Simulation summary

W(110) at a terrace loading of 0.9 F/nm², etch step *WF2 + *F → WF3(g) (the W is an adatom, and takes F from the terrace), A = 1.13 nm² per surface cell
functional: r2SCAN+rVV10
W-F distance at the transition state (a bond that the reaction forms): 2.91 Å
W-F distance at the transition state (a bond that the reaction breaks, shorter of two): 3.13 Å
W-F distance at the transition state (a bond that the reaction breaks, longer of two): 3.81 Å
lower bound on the transition state's imaginary frequency: 131 cm-1